According to r²SCAN+rVV10, Ba2NiIrSi2 [P-4m2] has a free-carrier plasma frequency of 2.84 eV, a square root of the mean-square Fermi velocity of 4.37 ×10⁵ m/s, a ρ_0λ product of 27.5 ×10⁻¹⁶ Ω m², a plasma frequency along the direction where it is lowest of 1.92 eV, a max. plasma freq. of 3.20 eV and a resistivity × MFP along the best axis of 21.7 ×10⁻¹⁶ Ω m².
According to r²SCAN+rVV10, AcHI [R-3m] has a free-carrier plasma frequency of 1.17 eV, a square root of the mean-square Fermi velocity of 3.21 ×10⁵ m/s, a ρ_0λ product of 151 ×10⁻¹⁶ Ω m², a plasma frequency along the direction where it is lowest of 0.29 eV, a max. plasma freq. of 1.42 eV and a resistivity × MFP along the best axis of 107 ×10⁻¹⁶ Ω m².
At the r2SCAN level, Y6Ni2Ag [Immm] shows a free-carrier plasma frequency of 1.55 eV, a square root of the mean-square Fermi velocity of 1.46 ×10⁵ m/s, a ρ_0λ product of 33.1 ×10⁻¹⁶ Ω m², a plasma frequency along the direction where it is lowest of 1.27 eV, a max. plasma freq. of 1.78 eV and a resistivity × MFP along the best axis of 27.6 ×10⁻¹⁶ Ω m².
At the r2SCAN level, LaRhPdSnAs [P4/nmm] shows a free-carrier plasma frequency of 4.32 eV, a square root of the mean-square Fermi velocity of 5.66 ×10⁵ m/s, a ρ_0λ product of 15.8 ×10⁻¹⁶ Ω m², a plasma frequency along the direction where it is lowest of 3.22 eV, a max. plasma freq. of 4.78 eV and a resistivity × MFP along the best axis of 12.8 ×10⁻¹⁶ Ω m².
At the r2SCAN level, ScRh4Sn6 [I-42m] shows a free-carrier plasma frequency of 2.92 eV, a square root of the mean-square Fermi velocity of 3.77 ×10⁵ m/s, a ρ_0λ product of 23.7 ×10⁻¹⁶ Ω m², a plasma frequency along the direction where it is lowest of 2.88 eV, a max. plasma freq. of 2.98 eV and a resistivity × MFP along the best axis of 22.7 ×10⁻¹⁶ Ω m².
At the r2SCAN level, La3RuRh [P21/c] shows a free-carrier plasma frequency of 1.47 eV, a square root of the mean-square Fermi velocity of 2.13 ×10⁵ m/s, a ρ_0λ product of 52.5 ×10⁻¹⁶ Ω m², a plasma frequency along the direction where it is lowest of 1.25 eV, a max. plasma freq. of 1.58 eV and a resistivity × MFP along the best axis of 46.3 ×10⁻¹⁶ Ω m².
At the r2SCAN level, Mn3CuAl4 [P4/mmm] shows a free-carrier plasma frequency of 3.59 eV, a square root of the mean-square Fermi velocity of 4.36 ×10⁵ m/s, a ρ_0λ product of 19.3 ×10⁻¹⁶ Ω m², a plasma frequency along the direction where it is lowest of 3.47 eV, a max. plasma freq. of 3.81 eV and a resistivity × MFP along the best axis of 19.2 ×10⁻¹⁶ Ω m².
According to r2SCAN, CaAu7 [Fm-3m] has a free-carrier plasma frequency of 6.88 eV, a square root of the mean-square Fermi velocity of 9.06 ×10⁵ m/s and a ρ_0λ product of 10.5 ×10⁻¹⁶ Ω m².
At the r2SCAN level, Zr2ZnAl [P4/mmm] shows a free-carrier plasma frequency of 3.85 eV, a square root of the mean-square Fermi velocity of 3.48 ×10⁵ m/s, a ρ_0λ product of 12.8 ×10⁻¹⁶ Ω m², a plasma frequency along the direction where it is lowest of 2.80 eV, a max. plasma freq. of 4.28 eV and a resistivity × MFP along the best axis of 10.7 ×10⁻¹⁶ Ω m².
According to r2SCAN, Mg6Pd2Au [P4_2/mnm] has a free-carrier plasma frequency of 5.29 eV, a square root of the mean-square Fermi velocity of 8.38 ×10⁵ m/s, a ρ_0λ product of 15.5 ×10⁻¹⁶ Ω m², a plasma frequency along the direction where it is lowest of 5.02 eV, a max. plasma freq. of 5.79 eV and a resistivity × MFP along the best axis of 13.1 ×10⁻¹⁶ Ω m².
According to r2SCAN, YRuSi [Pnma] has a free-carrier plasma frequency of 2.97 eV, a square root of the mean-square Fermi velocity of 2.77 ×10⁵ m/s, a ρ_0λ product of 16.9 ×10⁻¹⁶ Ω m², a plasma frequency along the direction where it is lowest of 2.02 eV, a max. plasma freq. of 3.81 eV and a resistivity × MFP along the best axis of 11.4 ×10⁻¹⁶ Ω m².
According to r2SCAN, Sr2Mg5Ga3 [P-4m2] has a free-carrier plasma frequency of 4.65 eV, a square root of the mean-square Fermi velocity of 7.21 ×10⁵ m/s, a ρ_0λ product of 17.5 ×10⁻¹⁶ Ω m², a plasma frequency along the direction where it is lowest of 2.51 eV, a max. plasma freq. of 5.41 eV and a resistivity × MFP along the best axis of 13.0 ×10⁻¹⁶ Ω m².
At the r2SCAN level, Ag3AuSe3 [P-1] shows a free-carrier plasma frequency of 2.11 eV, a square root of the mean-square Fermi velocity of 2.95 ×10⁵ m/s, a ρ_0λ product of 35.6 ×10⁻¹⁶ Ω m², a plasma frequency along the direction where it is lowest of 0.95 eV, a max. plasma freq. of 3.25 eV and a resistivity × MFP along the best axis of 16.1 ×10⁻¹⁶ Ω m².
At the r²SCAN+rVV10 level, Sr2In3Bi2 [C2/m] shows a free-carrier plasma frequency of 3.82 eV, a square root of the mean-square Fermi velocity of 6.55 ×10⁵ m/s, a ρ_0λ product of 24.7 ×10⁻¹⁶ Ω m², a plasma frequency along the direction where it is lowest of 2.30 eV, a max. plasma freq. of 4.74 eV and a resistivity × MFP along the best axis of 17.4 ×10⁻¹⁶ Ω m².
According to r2SCAN, Sc3Ni6P5 [Pmmn] has a free-carrier plasma frequency of 2.58 eV, a square root of the mean-square Fermi velocity of 2.49 ×10⁵ m/s, a ρ_0λ product of 19.8 ×10⁻¹⁶ Ω m², a plasma frequency along the direction where it is lowest of 2.04 eV, a max. plasma freq. of 2.93 eV and a resistivity × MFP along the best axis of 15.3 ×10⁻¹⁶ Ω m².
At the r2SCAN level, La2PdSn2 [C2/m] shows a free-carrier plasma frequency of 1.72 eV, a square root of the mean-square Fermi velocity of 2.47 ×10⁵ m/s, a ρ_0λ product of 45.1 ×10⁻¹⁶ Ω m², a plasma frequency along the direction where it is lowest of 1.55 eV, a max. plasma freq. of 1.82 eV and a resistivity × MFP along the best axis of 40.6 ×10⁻¹⁶ Ω m².
According to r2SCAN, CoIrSb2 [P-3m1] has a free-carrier plasma frequency of 4.63 eV, a square root of the mean-square Fermi velocity of 5.57 ×10⁵ m/s, a ρ_0λ product of 13.3 ×10⁻¹⁶ Ω m², a plasma frequency along the direction where it is lowest of 4.13 eV, a max. plasma freq. of 4.87 eV and a resistivity × MFP along the best axis of 12.3 ×10⁻¹⁶ Ω m².
At the r2SCAN level, Ti4Mo2Al3C3 [C2/c] shows a free-carrier plasma frequency of 2.69 eV, a square root of the mean-square Fermi velocity of 3.29 ×10⁵ m/s, a ρ_0λ product of 24.1 ×10⁻¹⁶ Ω m², a plasma frequency along the direction where it is lowest of 1.66 eV, a max. plasma freq. of 3.19 eV and a resistivity × MFP along the best axis of 17.8 ×10⁻¹⁶ Ω m².
At the r2SCAN level, LiNpCu2P2 [P-3m1] shows a free-carrier plasma frequency of 2.26 eV, a square root of the mean-square Fermi velocity of 5.55 ×10⁵ m/s, a ρ_0λ product of 55.0 ×10⁻¹⁶ Ω m², a plasma frequency along the direction where it is lowest of 1.83 eV, a max. plasma freq. of 2.45 eV and a resistivity × MFP along the best axis of 47.9 ×10⁻¹⁶ Ω m².
At the r2SCAN level, PtAgAu [C2/m] shows a free-carrier plasma frequency of 5.66 eV, a square root of the mean-square Fermi velocity of 7.45 ×10⁵ m/s, a ρ_0λ product of 12.4 ×10⁻¹⁶ Ω m², a plasma frequency along the direction where it is lowest of 5.10 eV, a max. plasma freq. of 6.34 eV and a resistivity × MFP along the best axis of 11.0 ×10⁻¹⁶ Ω m².
At the r2SCAN level, Ca2Ir [C2/m] shows a free-carrier plasma frequency of 2.60 eV, a square root of the mean-square Fermi velocity of 4.95 ×10⁵ m/s, a ρ_0λ product of 37.3 ×10⁻¹⁶ Ω m², a plasma frequency along the direction where it is lowest of 1.92 eV, a max. plasma freq. of 3.50 eV and a resistivity × MFP along the best axis of 21.7 ×10⁻¹⁶ Ω m².
At the r2SCAN level, SrLaPd2 [P2_1/m] shows a free-carrier plasma frequency of 3.46 eV, a square root of the mean-square Fermi velocity of 4.50 ×10⁵ m/s, a ρ_0λ product of 19.8 ×10⁻¹⁶ Ω m², a plasma frequency along the direction where it is lowest of 3.19 eV, a max. plasma freq. of 3.76 eV and a resistivity × MFP along the best axis of 17.5 ×10⁻¹⁶ Ω m².
At the r2SCAN level, Ca2MgNi4Sb3 [P-4m2] shows a free-carrier plasma frequency of 3.96 eV, a square root of the mean-square Fermi velocity of 4.70 ×10⁵ m/s, a ρ_0λ product of 15.5 ×10⁻¹⁶ Ω m², a plasma frequency along the direction where it is lowest of 3.64 eV, a max. plasma freq. of 4.10 eV and a resistivity × MFP along the best axis of 14.0 ×10⁻¹⁶ Ω m².
At the r2SCAN level, Pd4CuSb2 [P4/mmm] shows a free-carrier plasma frequency of 6.51 eV, a square root of the mean-square Fermi velocity of 7.81 ×10⁵ m/s, a ρ_0λ product of 9.24 ×10⁻¹⁶ Ω m², a plasma frequency along the direction where it is lowest of 5.97 eV, a max. plasma freq. of 6.76 eV and a resistivity × MFP along the best axis of 8.69 ×10⁻¹⁶ Ω m².